First-principles data

r²SCAN gives P substituting for Se in Co3Se4 (I41/amd) (1 in 16) a mean density of states in a window of roughly ±0.4 eV centred on EF of 0.711 states/eV per atom. HSE06 predicts that tetragonal YCo₂Si₂ (I4/mmm, no. 139) has a mean density of states in a window of roughly ±0.4 eV centred on EF of 0.238 states/eV per atom. r²SCAN predicts that substitutional bismuth on the selenium site in a sheet of Th₂S₂SeH₂ (1-in-4 replacement) has a net magnetic moment of the simulation cell (spin only) of 1 μB and a highest spin magnetic moment among all atomic sites of 0.401 μB. PBEsol predicts that substitutional iodine on the tellurium site (site 1 of 3) in trigonal ordered HgSe₀.₅Te₀.₅ (P3m1, no. 156) (1-in-9 replacement) has an energy of substitution of -0.25 eV. SCAN+rVV10 gives the orthorhombic Mg₆Ga₅Al(0 0 1) surface (Immm, no. 71) (12.8 Å thin film) an electron work function of 3.94 eV. PBEsol predicts that the neutral nitrogen self-interstitial in monoclinic ordered In₀.₃₇₅Ga₀.₆₂₅N (Pm, no. 6) (32 atoms/cell) has a net magnetic moment of the simulation cell (spin only) of 0.997 μB and a highest spin magnetic moment among all atomic sites of 0.235 μB. PET-MAD-S 1.6 (machine-learned potential) predicts that a sheet of SnPt2S2Se4 (C2/m) (1 layer) (remark: doubtful: it includes the strain energy of another functional's geometry) has a formation energy of -0.45 eV per atom. PBEsol predicts that a neutral gallium-site vacancy in trigonal GaAl₃P₃Sb (P3m1, no. 156) (32 atoms/cell) (remark: doubtful: the moment doesn't fit the electron count, so bands are partly filled on this k-mesh) has a net magnetic moment of the simulation cell (spin only) of 0.778 μB and a highest spin magnetic moment among all atomic sites of 0.239 μB. SevenNet-l3i5 (machine-learned potential) predicts that monoclinic SrLaO₄ (C2/m, no. 12) has a compression modulus of 57 GPa. HSE06 predicts that the (10-10) surface of Y3CuAl3Si2 (P-62m) (17.8 Å film) has a calculated VBM–CBM gap of 0.00 eV. r2SCAN+D3(BJ) predicts that substitutional tin on the gallium site (site 1 of 2) in rhombohedral In₅Ga₂P₇ (R3m, no. 160) (1-in-6 replacement) (remark: doubtful) has a net magnetic moment of the simulation cell (spin only) of 0.375 μB and a highest spin magnetic moment among all atomic sites of 0.060 μB. HISS+SOC predicts that the rhombohedral KBiSeTe(112̄0) surface (R3m, no. 160) (10.9 Å thin film) has a calculated VBM–CBM gap of 1.20 eV.